Relaxed structures from a DFT study of Nb at the (11-23)[1-100] symmetric tilt grain boundary in hcp Ru

They can include metastable forms and reference structures, such as a clean host or a free molecule. Learned potentials proposed many of the starting structures, and made any amorphous part.

A slab (1 Nb and 155 Ru atoms, net moment 1.3 μB), relaxed in r2SCAN with the first 21 atoms held:
156
Lattice="7.0255 -5.8839 0 7.0255 5.8839 0 0 0 37.92" pbc="T T F"
Ru 7.97 -4.627 17.519
Ru 5.629 1.257 17.519
Ru 10.313 1.257 17.519
Ru 7.13 -2.144 17.993
Ru 4.789 3.74 17.993
Ru 9.473 3.74 17.993
Ru 3.472 0.247 18.628
Ru 8.156 0.247 18.628
Ru 12.84 0.247 18.628
Ru 4.683 -3.158 19.201
Ru 9.366 -3.158 19.201
Ru 7.024 2.726 19.201
Ru 1.205 0.25 19.782
Ru 5.889 0.25 19.782
Ru 10.573 0.25 19.782
Ru 6.915 -2.14 20.409
Ru 4.573 3.744 20.409
Ru 9.257 3.744 20.409
Ru 6.074 -4.626 20.891
Ru 3.732 1.258 20.891
Ru 8.415 1.258 20.891
Ru 7.277 -2.713 6.437
Ru 4.868 3.12 6.492
Ru 9.528 3.127 6.487
Ru 3.225 -0.291 6.889
Ru 8.054 -0.326 6.893
Ru 12.659 -0.328 6.949
Ru 4.871 -3.704 7.346
Ru 9.563 -3.659 7.368
Ru 7.206 2.171 7.359
Nb 5.577 -1.208 7.625
Ru 10.309 -1.214 7.788
Ru 7.932 4.652 7.775
Ru 7.213 -4.6 8.242
Ru 4.837 1.305 8.29
Ru 9.569 1.284 8.271
Ru 3.288 -2.157 8.782
Ru 7.987 -2.16 8.799
Ru 5.657 3.725 8.802
Ru 2.51 0.319 9.238
Ru 7.205 0.33 9.242
Ru 11.872 0.316 9.262
Ru 5.646 -3.096 9.741
Ru 7.976 2.811 9.747
Ru 10.31 -3.072 9.755
Ru 4.872 -0.609 10.232
Ru 9.543 -0.597 10.244
Ru 7.208 5.276 10.238
Ru 7.973 -4.011 10.735
Ru 5.636 1.856 10.739
Ru 10.318 1.876 10.748
Ru 2.513 -1.538 11.227
Ru 7.186 -1.544 11.224
Ru 11.88 -1.548 11.233
Ru 3.294 0.937 11.71
Ru 7.978 0.928 11.708
Ru 12.666 0.922 11.709
Ru 4.858 -2.476 12.193
Ru 9.539 -2.48 12.2
Ru 7.196 3.407 12.197
Ru 0.958 0.01 12.697
Ru 5.641 0.014 12.699
Ru 10.323 0.009 12.698
Ru 7.193 -3.402 13.185
Ru 4.852 2.482 13.183
Ru 9.536 2.485 13.187
Ru 3.295 -0.924 13.671
Ru 7.977 -0.927 13.67
Ru 12.661 -0.927 13.666
Ru 2.52 1.545 14.165
Ru 7.203 1.543 14.161
Ru 11.886 1.547 14.167
Ru 5.638 -1.873 14.659
Ru 10.323 -1.872 14.66
Ru 7.98 4.011 14.658
Ru 7.188 -5.271 15.127
Ru 4.847 0.611 15.129
Ru 9.53 0.611 15.128
Ru 7.988 -2.779 15.605
Ru 5.647 3.104 15.608
Ru 10.328 3.105 15.605
Ru 2.513 -0.326 16.122
Ru 7.196 -0.328 16.122
Ru 11.881 -0.325 16.121
Ru 5.648 -3.753 16.641
Ru 3.306 2.132 16.643
Ru 7.989 2.132 16.642
Ru 4.848 -1.285 17.17
Ru 9.531 -1.285 17.17
Ru 7.189 4.597 17.171
Ru 4.514 -1.284 21.236
Ru 9.198 -1.284 21.236
Ru 6.855 4.6 21.236
Ru 8.397 -3.751 21.764
Ru 6.054 2.133 21.764
Ru 10.738 2.133 21.764
Ru 2.165 -0.325 22.285
Ru 6.849 -0.325 22.285
Ru 11.533 -0.325 22.285
Ru 6.061 -2.779 22.797
Ru 3.719 3.105 22.797
Ru 8.402 3.105 22.797
Ru 6.857 -5.274 23.284
Ru 4.515 0.61 23.284
Ru 9.198 0.61 23.284
Ru 3.724 -1.869 23.748
Ru 8.408 -1.869 23.748
Ru 6.066 4.015 23.748
Ru 2.16 1.55 24.238
Ru 6.844 1.55 24.238
Ru 11.527 1.55 24.238
Ru 1.385 -0.917 24.731
Ru 6.068 -0.917 24.731
Ru 10.752 -0.917 24.731
Ru 6.853 -3.392 25.218
Ru 4.511 2.492 25.218
Ru 9.194 2.492 25.218
Ru 3.724 0.007 25.717
Ru 8.407 0.007 25.717
Ru 13.091 0.007 25.717
Ru 4.51 -2.477 26.213
Ru 9.194 -2.477 26.213
Ru 6.852 3.407 26.213
Ru 1.381 0.932 26.687
Ru 6.065 0.932 26.687
Ru 10.748 0.932 26.687
Ru 2.16 -1.534 27.176
Ru 6.843 -1.534 27.176
Ru 11.527 -1.534 27.176
Ru 6.079 -4.006 27.674
Ru 3.737 1.878 27.674
Ru 8.421 1.878 27.674
Ru 4.506 -0.597 28.173
Ru 9.189 -0.597 28.173
Ru 6.848 5.287 28.173
Ru 3.713 -3.075 28.661
Ru 8.397 -3.075 28.661
Ru 6.055 2.809 28.661
Ru 2.178 0.325 29.123
Ru 6.861 0.325 29.123
Ru 11.545 0.325 29.123
Ru 6.091 -2.137 29.664
Ru 10.775 -2.137 29.664
Ru 8.433 3.747 29.664
Ru 6.817 -4.616 30.136
Ru 4.475 1.268 30.136
Ru 9.159 1.268 30.136
Ru 3.74 -1.195 30.556
Ru 8.424 -1.195 30.556
Ru 6.082 4.689 30.556
Ru 4.489 -3.706 30.973
Ru 9.173 -3.706 30.973
Ru 6.831 2.178 30.973
Ru 1.385 -0.274 31.426
Ru 6.068 -0.274 31.426
Ru 10.752 -0.274 31.426

A slab (1 Nb and 156 Ru atoms, net moment 1 μB), relaxed in r2SCAN with the first 21 atoms held:
157
Lattice="7.0255 -5.8839 0 7.0255 5.8839 0 0 0 37.92" pbc="T T F"
Ru 7.97 -4.627 17.519
Ru 5.629 1.257 17.519
Ru 10.313 1.257 17.519
Ru 7.13 -2.144 17.993
Ru 4.789 3.74 17.993
Ru 9.473 3.74 17.993
Ru 3.472 0.247 18.628
Ru 8.156 0.247 18.628
Ru 12.84 0.247 18.628
Ru 4.683 -3.158 19.201
Ru 9.366 -3.158 19.201
Ru 7.024 2.726 19.201
Ru 1.205 0.25 19.782
Ru 5.889 0.25 19.782
Ru 10.573 0.25 19.782
Ru 6.915 -2.14 20.409
Ru 4.573 3.744 20.409
Ru 9.257 3.744 20.409
Ru 6.074 -4.626 20.891
Ru 3.732 1.258 20.891
Ru 8.415 1.258 20.891
Ru 0.876 0.717 5.95
Ru 9.608 3.096 6.422
Ru 7.224 -2.744 6.49
Ru 4.848 3.147 6.498
Ru 3.292 -0.285 6.884
Ru 7.983 -0.321 6.933
Ru 12.676 -0.314 6.853
Ru 9.549 -3.726 7.304
Ru 7.19 2.14 7.348
Ru 4.876 -3.661 7.353
Nb 7.978 4.635 7.633
Ru 5.626 -1.21 7.78
Ru 10.258 -1.231 7.763
Ru 7.166 -4.602 8.318
Ru 4.868 1.266 8.253
Ru 9.556 1.294 8.264
Ru 3.318 -2.16 8.78
Ru 8.003 -2.157 8.809
Ru 5.624 3.73 8.788
Ru 11.88 0.324 9.226
Ru 2.529 0.326 9.252
Ru 7.188 0.309 9.254
Ru 5.625 -3.068 9.749
Ru 7.982 2.779 9.749
Ru 10.318 -3.061 9.754
Ru 4.859 -0.592 10.245
Ru 9.549 -0.611 10.237
Ru 7.207 5.279 10.25
Ru 7.982 -4.033 10.739
Ru 5.633 1.874 10.741
Ru 10.32 1.87 10.732
Ru 2.503 -1.543 11.216
Ru 7.198 -1.548 11.236
Ru 11.879 -1.538 11.224
Ru 3.295 0.933 11.713
Ru 7.981 0.926 11.709
Ru 12.657 0.938 11.707
Ru 4.856 -2.477 12.196
Ru 9.538 -2.468 12.205
Ru 7.199 3.401 12.193
Ru 0.959 0.01 12.703
Ru 5.639 0.009 12.698
Ru 10.326 0.011 12.697
Ru 7.192 -3.405 13.183
Ru 4.854 2.485 13.187
Ru 9.534 2.478 13.182
Ru 3.291 -0.928 13.668
Ru 7.978 -0.932 13.665
Ru 12.663 -0.926 13.668
Ru 2.519 1.543 14.161
Ru 7.204 1.544 14.167
Ru 11.888 1.546 14.164
Ru 5.639 -1.871 14.66
Ru 10.323 -1.873 14.662
Ru 7.98 4.014 14.662
Ru 7.189 -5.273 15.129
Ru 4.846 0.611 15.127
Ru 9.53 0.614 15.126
Ru 7.988 -2.78 15.608
Ru 5.645 3.104 15.605
Ru 10.33 3.106 15.605
Ru 2.513 -0.328 16.121
Ru 7.198 -0.325 16.121
Ru 11.882 -0.325 16.124
Ru 5.647 -3.752 16.642
Ru 3.305 2.132 16.642
Ru 7.99 2.13 16.642
Ru 4.847 -1.286 17.171
Ru 9.53 -1.286 17.172
Ru 7.19 4.598 17.171
Ru 4.514 -1.284 21.235
Ru 9.197 -1.284 21.235
Ru 6.855 4.6 21.236
Ru 8.396 -3.751 21.764
Ru 6.055 2.133 21.764
Ru 10.738 2.133 21.764
Ru 2.165 -0.325 22.285
Ru 6.849 -0.325 22.285
Ru 11.533 -0.325 22.285
Ru 6.061 -2.779 22.797
Ru 3.719 3.105 22.797
Ru 8.402 3.105 22.797
Ru 6.857 -5.274 23.284
Ru 4.515 0.61 23.284
Ru 9.199 0.61 23.284
Ru 3.724 -1.869 23.748
Ru 8.408 -1.869 23.748
Ru 6.066 4.015 23.748
Ru 2.16 1.55 24.238
Ru 6.844 1.55 24.238
Ru 11.527 1.55 24.238
Ru 1.385 -0.917 24.731
Ru 6.068 -0.917 24.731
Ru 10.752 -0.917 24.731
Ru 6.853 -3.392 25.218
Ru 4.511 2.492 25.218
Ru 9.195 2.492 25.218
Ru 3.724 0.007 25.717
Ru 8.407 0.007 25.717
Ru 13.091 0.007 25.717
Ru 4.51 -2.477 26.213
Ru 9.194 -2.477 26.212
Ru 6.852 3.407 26.212
Ru 1.381 0.932 26.687
Ru 6.065 0.932 26.687
Ru 10.748 0.932 26.687
Ru 2.16 -1.534 27.176
Ru 6.843 -1.534 27.176
Ru 11.527 -1.534 27.176
Ru 6.079 -4.006 27.674
Ru 3.737 1.878 27.674
Ru 8.421 1.878 27.674
Ru 4.506 -0.597 28.173
Ru 9.189 -0.596 28.173
Ru 6.848 5.287 28.173
Ru 3.713 -3.075 28.661
Ru 8.397 -3.075 28.661
Ru 6.055 2.809 28.661
Ru 2.178 0.325 29.123
Ru 6.861 0.325 29.123
Ru 11.545 0.325 29.123
Ru 6.091 -2.137 29.664
Ru 10.775 -2.137 29.663
Ru 8.433 3.747 29.664
Ru 6.817 -4.616 30.136
Ru 4.475 1.268 30.136
Ru 9.159 1.268 30.136
Ru 3.74 -1.195 30.556
Ru 8.424 -1.195 30.556
Ru 6.082 4.689 30.556
Ru 4.489 -3.706 30.973
Ru 9.173 -3.706 30.973
Ru 6.831 2.178 30.973
Ru 1.385 -0.274 31.426
Ru 6.068 -0.274 31.426
Ru 10.752 -0.274 31.426

A slab (1 Nb and 155 Ru atoms, net moment 1 μB), relaxed in r2SCAN with the first 21 atoms held:
156
Lattice="7.0255 -5.8839 0 7.0255 5.8839 0 0 0 37.92" pbc="T T F"
Ru 7.97 -4.627 17.519
Ru 5.629 1.257 17.519
Ru 10.313 1.257 17.519
Ru 7.13 -2.144 17.993
Ru 4.789 3.74 17.993
Ru 9.473 3.74 17.993
Ru 3.472 0.247 18.628
Ru 8.156 0.247 18.628
Ru 12.84 0.247 18.628
Ru 4.683 -3.158 19.201
Ru 9.366 -3.158 19.201
Ru 7.024 2.726 19.201
Ru 1.205 0.25 19.782
Ru 5.889 0.25 19.782
Ru 10.573 0.25 19.782
Ru 6.915 -2.14 20.409
Ru 4.573 3.744 20.409
Ru 9.257 3.744 20.409
Ru 6.074 -4.626 20.891
Ru 3.732 1.258 20.891
Ru 8.415 1.258 20.891
Ru 7.197 -2.757 6.491
Ru 4.855 3.127 6.491
Ru 9.539 3.127 6.491
Ru 3.278 -0.302 6.943
Ru 7.962 -0.302 6.943
Ru 12.645 -0.302 6.943
Ru 4.871 -3.678 7.36
Ru 9.555 -3.678 7.36
Ru 7.213 2.206 7.36
Ru 5.604 -1.213 7.781
Ru 10.288 -1.213 7.781
Ru 7.946 4.671 7.781
Ru 7.22 -4.616 8.257
Ru 4.878 1.268 8.257
Ru 9.561 1.268 8.257
Ru 3.307 -2.156 8.791
Ru 7.99 -2.156 8.791
Ru 5.649 3.727 8.791
Ru 2.5 0.327 9.254
Ru 7.184 0.327 9.254
Ru 11.867 0.327 9.254
Ru 5.635 -3.075 9.743
Ru 10.319 -3.075 9.743
Ru 7.977 2.809 9.743
Ru 4.867 -0.603 10.242
Ru 9.55 -0.603 10.242
Ru 7.209 5.281 10.242
Ru 7.973 -4.014 10.745
Ru 5.631 1.87 10.745
Ru 10.315 1.87 10.745
Ru 2.511 -1.544 11.229
Ru 7.194 -1.544 11.229
Ru 11.878 -1.544 11.229
Ru 3.299 0.928 11.701
Ru 7.982 0.928 11.701
Ru 12.666 0.928 11.701
Ru 4.856 -2.476 12.199
Ru 9.539 -2.476 12.199
Ru 7.197 3.408 12.199
Ru 0.956 0.012 12.697
Ru 5.64 0.013 12.697
Ru 10.323 0.012 12.697
Ru 7.192 -3.4 13.188
Ru 4.851 2.484 13.188
Ru 9.534 2.484 13.188
Ru 3.294 -0.925 13.672
Ru 7.978 -0.925 13.672
Ru 12.661 -0.926 13.672
Ru 2.52 1.545 14.162
Ru 7.204 1.546 14.162
Ru 11.887 1.545 14.162
Ru 5.639 -1.873 14.659
Ru 10.322 -1.873 14.659
Ru 7.981 4.011 14.659
Ru 7.189 -5.273 15.127
Ru 4.847 0.611 15.127
Ru 9.531 0.611 15.127
Ru 7.988 -2.779 15.607
Ru 5.646 3.105 15.607
Ru 10.33 3.105 15.607
Ru 2.513 -0.327 16.122
Ru 7.196 -0.327 16.122
Ru 11.88 -0.327 16.122
Ru 5.647 -3.752 16.642
Ru 3.305 2.131 16.642
Ru 7.989 2.131 16.642
Ru 4.848 -1.285 17.171
Ru 9.532 -1.286 17.17
Ru 7.19 4.598 17.17
Ru 4.514 -1.283 21.235
Ru 9.198 -1.284 21.237
Ru 6.857 4.6 21.235
Ru 8.397 -3.752 21.764
Ru 6.055 2.134 21.763
Ru 10.738 2.133 21.763
Ru 2.164 -0.322 22.286
Ru 6.848 -0.326 22.286
Ru 11.533 -0.324 22.285
Ru 6.059 -2.779 22.798
Ru 3.72 3.106 22.799
Ru 8.401 3.105 22.795
Ru 6.858 -5.271 23.282
Ru 4.516 0.61 23.282
Ru 9.199 0.609 23.282
Ru 3.723 -1.868 23.749
Ru 8.407 -1.867 23.748
Ru 6.066 4.014 23.748
Ru 6.844 1.546 24.241
Ru 2.16 1.552 24.233
Ru 11.527 1.55 24.234
Ru 1.383 -0.924 24.738
Ru 6.069 -0.918 24.734
Ru 10.75 -0.917 24.734
Ru 6.853 -3.394 25.218
Ru 4.508 2.493 25.22
Ru 9.194 2.488 25.222
Ru 3.723 0.006 25.713
Ru 8.406 0.014 25.712
Ru 13.088 0.005 25.715
Ru 4.51 -2.48 26.209
Ru 9.191 -2.474 26.216
Ru 6.852 3.405 26.211
Ru 1.382 0.93 26.683
Ru 6.069 0.932 26.681
Ru 10.746 0.939 26.688
Ru 2.159 -1.539 27.174
Ru 6.85 -1.542 27.187
Ru 11.523 -1.528 27.184
Ru 6.073 -4.009 27.676
Ru 3.73 1.882 27.676
Ru 8.419 1.863 27.683
Ru 4.505 -0.589 28.164
Ru 9.187 -0.616 28.205
Ru 6.842 5.287 28.173
Ru 3.721 -3.07 28.642
Ru 8.382 -3.097 28.648
Ru 6.059 2.82 28.661
Ru 2.173 0.318 29.108
Ru 6.849 0.328 29.13
Ru 11.534 0.316 29.139
Ru 6.087 -2.135 29.644
Ru 8.413 3.757 29.647
Ru 10.805 -2.138 29.685
Ru 6.823 -4.607 30.138
Ru 4.484 1.268 30.121
Ru 9.189 1.295 30.129
Ru 3.71 -1.202 30.548
Ru 6.098 4.675 30.545
Nb 8.423 -1.177 30.755
Ru 4.482 -3.673 30.976
Ru 9.184 -3.726 30.977
Ru 6.837 2.138 30.976
Ru 1.383 -0.284 31.424
Ru 6 -0.297 31.46
Ru 10.8 -0.237 31.479
